Calculated properties

1. wurtzite AlP, under 2 GPa: DFT-HSE06 theoretical band gap 2.7 eV [measured: AlP (F-43m) at ambient pressure: band gap 2.49 eV (300 K, indirect)]
2. Ni3AgN [Pm-3m], -1.5% biaxial strain in the (001) plane: PBEsol+DMFT theoretical band gap 0.0 eV
3. Hf3TeSe [Cmcm]: HSE12s theoretical band gap 0.0 eV
4. chalcopyrite CuGaSe2, under biaxial strain of +1.5% in the (110) plane: HSEsol theoretical band gap 1.3 eV [measured: unstrained CuGaSe2 (I-42d): band gap 1.6 eV]